{"compound": "KTlMnBr4", "space_group": "P21/m", "method": "r²SCAN+U+rVV10 shifted to the HSE06 gap", "onset of direct absorption at 1 per μm [eV]": 4.73, "calculated onset above band gap [eV]": 0.08, "onset of direct absorption at 10 per μm [eV]": 4.87, "direct absorption at 589 nm [per μm]": 0.00, "efficiency of an ideal solar cell 0.5 μm thick by direct absorption [%]": 0.0}